Simulation summary

Within optB88-vdW//rev-vdW-DF2, Rh(PF₃)₂ on Si-terminated RhSi(011) (MnP prototype, axes b < a < c) (remark: the same calculation in rev-vdW-DF2 missed its lab check) is found to have an E_f (vs. Rh(s), HF(g), PH₃(g), H₂(g)) of -6.03 eV.

Within harmonic transition-state theory on RPBE//rev-vdW-DF2, the reaction HI* → H* + I* on Al-terminated θ-CuAl2(001) precovered with 10.9 F per nm² (periodic surface cell of 1.46 square nanometres) (remark: the surface itself rearranges; the layer has a lower arrangement that the search missed; counts from the reactant's rearranged layer; the top may be too high, as its layer is in a higher form than the reactant's; the search may have missed a lower arrangement of the layer; may include a further rebuilding of the surface; only an estimate, as no saddle converged) is found to have a log10 of the backward rate constant in site⁻¹ s⁻¹ at 300 °C and unit coverages of -5.0.

Within r²SCAN+rVV10//rev-vdW-DF2, incoming H atom adsorbed on Ru(0001) with 5.9 CO per nm² already on the surface (periodic surface cell of 1.02 square nanometres) (remark: the same calculation in rev-vdW-DF2 missed its lab check on clean surfaces) is found to have a H₂(g)-referenced formation energy of -0.67 eV and a weakening of adsorption relative to the clean surface (positive if weaker) of 0.06 eV.

tetragonal ZrO₂ in P42/nmc with non-compensating O vacancies at 3.12% of the O sites (Zr₃₂O₆₂ supercell in its lowest-energy orientation, clamped to the -2% biaxially strained (001) plane of the polar phase) was studied in r2SCAN meta-GGA (remark: the same calculation in r2SCAN+rVV10 missed its lab check), where its average low-frequency dielectric constant at constant strain equals 43.0, its static κ normal to the film at fixed strain, in-plane fourfold axis equals 59.7, its ε_min^S (static, smallest principal value) equals 18.5, its intermediate principal static dielectric constant at constant strain equals 50.7 and its ε_max^S (static, largest principal value) equals 59.9.

a Ge3≡Ge• dangling bond near the GeO₂/Ge(001) interface (1.5 Å into the Ge from interface 2, total charge 0, reaction: Ge• + H2 → Ge-H + H) was studied in r²SCAN+rVV10 (remark: one path at one site in one model; the released atom ends up bonded, not free; the reactants have a lower arrangement; not checked against measurements), where its forward barrier height equals 0.78 eV.

An N atom (in C10H24MoN3; bonded to C and Mo, and to 2 Mo of the surface; one of 2 alike) of reacted Mo(NtBu)2(NMe2)2 (split into C10H24MoN3 (on Mo) and C2H6N (on Mo)) on clean (110) surface of molybdenum (surface coverage 0.65 nm⁻²) was studied in r²SCAN ΔSCF on r²SCAN+rVV10 geometries (remark: not checked against measurements; other products may be lower), where its core-level N 1s binding-energy shift (relative to N bonded to C and Mo in gaseous Mo(NtBu)2(NMe2)2, after adding the adsorbate-free surface's work function) equals 0.14 eV, its initial-state part of the N 1s shift (relative to N bonded to C and Mo in gaseous Mo(NtBu)2(NMe2)2, after adding the adsorbate-free surface's work function) equals 2.25 eV and its final-state (screening) part of the N 1s shift (relative to N bonded to C and Mo in gaseous Mo(NtBu)2(NMe2)2, after adding the adsorbate-free surface's work function) equals -2.11 eV.

Within r2SCAN meta-GGA, an additional C atom in a-TiSi (in one cell, at the most stable site, with nearby atoms Si 1.88, Ti 2.10, Ti 2.12, Ti 2.12, Ti 2.15, Ti 2.17 Å away, without zero-point energy) (remark: not checked against measurements; a learned potential made the glass) is found to have a solution energy at the most stable site (per atom, from diamond) of -0.92 eV.

Within r²SCAN+rVV10, the reaction O-H* + Hf(MeCp)2Me(OMe) → O-Hf(MeCp)2Me* + MeOH (Hf(MeCp)2Me(OMe) = methoxo(methyl)bis(methylcyclopentadienyl)hafnium) at a full inhibitor layer of acetylacetone (enol) (bound by Hacac + OH* → C5H7O2* + H2O; 3.3 per nm²) on amorphous HfO2 with 6.7 OH per nm² (1.19 nm² cell) (remark: not checked against measurements; a higher saddle may lie on the way; a lower path may exist; a spectator ligand has slipped on or left its metal; a surface atom is drawn up, over an unknown barrier; an unconfirmed saddle; one patch of a glass that a learned potential made) is found to have a ΔE‡ relative to the separated reactants of 2.55 eV, an E_a from the adsorbed state of 3.30 eV and an E_TS(inhibited) − E_TS(uninhibited), each at its best site of 3.26 eV.

A Zn atom (with a share of the trapped electrons; neighbours O at 2.07, 2.09 and 2.11 Å; nearest metal Zn at 2.79 Å; 1.62 Å from the defect) at an O vacancy (charge 0; the missing O was bonded to 1 In and 3 Zn; nearest metals Zn at 1.6 Å, In at 1.7 Å, Zn at 1.8 Å, Zn at 2.8 Å and Zn at 3.3 Å) in glassy InGaZnO₄ was studied in LAK on r²SCAN geometries (remark: such values missed their lab check; a learned potential made the glass; includes a lasting rearrangement of the glass), where its ⁶⁷Zn quadrupole coupling C_Q (eQV_zz/h) equals -13.7 MHz and its electric-field-gradient (EFG) asymmetry η equals 0.36.

Within transition-state theory on HSE06-D3(BJ)//r²SCAN+rVV10, HfCl4 adsorbed on a full inhibitor layer of butanethiol (bound by BuSH → C4H9S* + H*; 0.7 per nm²) on dried non-crystalline SiO₂ featuring exposed, strained Si sites and free OH groups at an areal density of 1.4 nm⁻² (1.45 nm² periodic slab model) (remark: not checked against measurements; one patch of a glass that a learned potential made; the slab has a lower form; with estimated vibrations) is found to have an Arrhenius activation energy E_a,des for desorption of the intact molecule, T = 250 °C of 1.13 eV, a log10 of the molecular desorption rate constant in s⁻¹ at 150 °C of 4.2, a log10 of the molecular desorption rate constant in s⁻¹ at 250 °C of 6.8 and a log10 of the molecular desorption rate constant in s⁻¹ at 350 °C of 8.6.

Within one-shot HSE06 on r²SCAN+rVV10 orbitals and geometries, an isolated GaN(112̄0) slab of 5 cation planes built from the P6_3mc wurtzite phase (bare surfaces) (remark: not checked against measurements; the k-mesh can miss a band edge) is found to have an average ionization potential of the two surfaces of 6.63 eV, a χ (mean of both faces) of 3.71 eV and a calculated band gap E_g (counting any surface states) of 2.93 eV.

Within ωB97M-V/C-PCM//B3LYP-D4, the aqueous cleavage of the Si-Si bond of SiHF2-SiH3 (a cluster model of silicon) by HF (3 further explicit waters, etchant at 1 mol/L, associative path) (remark: this method missed its lab check) is found to have a Gibbs free energy of the reactant complex relative to the separated reactants at 25 °C of 21.3 kJ/mol, a relative Gibbs free energy of TS1 (Si-F bond forming and 2 H transfers, 25 °C, separated reactants set to zero) of 34.9 kJ/mol, a ΔG_IM relative to the sum of the isolated reactants (adduct intermediate, T = 25 °C) of 24.5 kJ/mol, a G_rel(TS2) for Si-Si scission and H transfer (T = 25 °C, isolated reactants = 0) of 88.5 kJ/mol and a relative free energy of the product complex (PC) at 25 °C, with the sum of the isolated reactants set to zero of -88.9 kJ/mol.

Within LC-ωPBE-D3(BJ)/SMD//B3LYP-D4, the cleavage of the Si–N bond of the silicon nitride cluster model Si(NHSiH₃)(NH₂)₂-NH₂ by HF in aqueous solution (microsolvated by 3 extra waters, 1 mol/L etchant, associative route) (remark: this method missed its lab check) is found to have a Gibbs free energy of the reactant complex relative to the separated reactants at 25 °C of -4.7 kJ/mol, a G(TS1) − G(separated reactants) for Si–F formation at 25 °C of 9.2 kJ/mol, a ΔG_IM relative to the sum of the isolated reactants (adduct intermediate, T = 25 °C) of -45.2 kJ/mol, a ΔG(isolated reactants → transition state 2) for cleavage of the Si–N bond at 25 °C of -23.7 kJ/mol and a relative free energy of the product complex (PC) at 25 °C, with the sum of the isolated reactants set to zero of -94.9 kJ/mol.

Within DFT (PBEsol), the band of the wag of NH2 bonded to Al (mixed with the torsion of NH2 bonded to Al; 5 modes per cell) at the reacting site before the step N-H* + MoO2Cl2 → N-MoO2Cl* + HCl on NH₂/H-terminated AlN(101̄0) (one NH₂ on each surface Al, one H on each surface N) (slab model with a cell area of 0.9 nm²) (remark: less sure, as it couples to atoms that were held) is found to have a harmonic vibrational frequency (intensity-weighted average) of 631 cm^-1.

Mo at the Σ9 (221)[1-10] symmetric tilt grain boundary in fcc Cu (one solute atom per 0.77 nm²) was studied in RPBE (remark: only its sign in r2SCAN was checked against measurements), where its Rice-Wang change in cleavage work per impurity atom (negative when embrittling), impurity left in place on cleavage equals 0.58 eV.

Within RPBE, Cl-for-Ti substitution at the (113) twin interface in TiSi₂ with the C54 structure (areal solute density 1/0.72 nm⁻², indices referred to a cell with a < b < c) (remark: not checked against measurements; a lower, rearranged form isn't counted; the fracture surfaces are metastable) is found to have a Rice-Wang change in cleavage work per impurity atom (negative when embrittling), impurity left in place on cleavage of -2.38 eV.

Within HSE06 on r²SCAN geometries, a Zn atom (neighbours O at 1.90, 1.96 and 2.00 Å; nearest metal Zn at 2.56 Å; 1.77 Å from the defect) with the most spin in its sphere at an O vacancy (charge +1; the missing O was bonded to 1 In, 1 Ga and 2 Zn; nearest metals Zn at 1.8 Å, Zn at 2.1 Å, In at 2.1 Å, Ga at 2.4 Å and Zn at 3.5 Å) in amorphous oxide with a metal composition of In:Ga:Zn = 1:1:2 (remark: not checked against measurements; a learned potential made the glass; it may ionize in a larger cell; the isotropic part lacks core polarization; this form is never the stable one in HSE06) is found to have a Fermi contact term a_iso for ⁶⁷Zn of 218 MHz, a ⁶⁷Zn HFC tensor principal value of least magnitude of 206 MHz, a ⁶⁷Zn hyperfine principal value (intermediate in magnitude) of 211 MHz and a largest-magnitude principal value of the ⁶⁷Zn hyperfine tensor of 238 MHz.

the gas-phase reaction B(vinyl)Cl2 → BCl2 + vinyl was studied in PBE0-D3(BJ), where its d(B-C) to the leaving ligand in the reactant equals 1.536 Å, its total Wiberg-Mayer bond order to the leaving ligand equals 1.06, its inverse compliance constant of the breaking bond equals 424 N/m, its net Bader charge on the leaving group in the reactant equals -0.63 e and its ΔE_elec for dissociation into unrelaxed fragments equals 515 kJ/mol.

Within scalar-relativistic r²SCAN, the Ne–Fe pair (neutral atoms, isolated) (screened-to-unscreened ratio of the internuclear potential, for the lowest state found) (remark: not checked against measurements) is found to have a ratio of the interatomic potential to the unscreened nuclear Coulomb repulsion at 2.8 Å of 3.26e-05.

the Ru–La pair (neutral atoms, isolated) (unrestricted formalism, lowest electronic state obtained) was studied in scalar-relativistic ωB97M-V (remark: unlike r2SCAN's), where its number of spin-up minus spin-down electrons with the atoms 0.7 Å apart equals 3.

Within HSE06 ΔSCF on r²SCAN geometries, the complex formed by F incorporated on the O sublattice and an Al vacancy in sapphire (alumina) (charge -2, atom: F with 3 Al at 1.87 to 2.09 Å, part of the defect) (remark: such values missed their lab check, which had only other elements) is found to have a F 1s BE shift referenced to the fluorine-on-oxygen defect with charge +1 of -1.35 eV.

Within DFT-LDA, anatase TiO2 with 1 In for Ti and 1 Sb for Ti in 8 formula units (lowest arrangement found, stress-free, space group P1, the ideal anatase cell's axes a ≤ b, single domain at 0 K and fixed strain) (remark: the same calculation in r2SCAN+rVV10 missed its lab check; the cell is polar, so this may be a frozen ferroelectric's response) is found to have an isotropic average of the static dielectric tensor of 73.8, an a-axis static dielectric constant of 149, a static dielectric tensor component ε_bb of 51.0 and a static dielectric constant along c of 21.8.

Within PBE0-D3(BJ)//ωB97X-D3(BJ), the gas-phase silylation Rh(acac)3 + SiH4 → Rh(SiH3)(acac)2 + Hacac (Hacac: acetylacetone (enol), acac: acetylacetonate) (remark: not checked against measurements; part of the path wasn't followed, so the barrier may be higher) is found to have an activation enthalpy ΔH‡ at 298 K for the singlet pathway from isolated reactants of 102.0 kJ/mol.

the reaction WCl5(g) + 9/2 SiH4(g) → WSi2(s) + 5/2 SiCl2(g) + 9 H2(g) was studied in ωB97M(2) with measured sublimation enthalpies and rev-vdW-DF2's formation energy of the solid (remark: the same calculation in ωB97M-V missed its lab check), where its ΔH_rxn(298 K) equals -1.16 eV.